Computed values

the gas-phase dissociation SbCl3(thf) → SbCl3 + THF, thf: tetrahydrofuran
functional: CCSD(T)//ωB97X-D3(BJ)
remark: not checked against measurements
BDE at 0 K: 0.46 eV